Calculated properties

| compound | space group | functional | result |
|---|---|---|---|
| Al2SeS | P-6m2 | PET-MAD-S 1.6+D3(BJ) (machine-learned potential) | elastic constant C44 7.77 GPa; Poisson's ratio (Hill average) 0.259 |
| Ge$_9$Si | R3m | PET-OMAD-S (machine-learned potential) | elastic constant C44 36.69 GPa |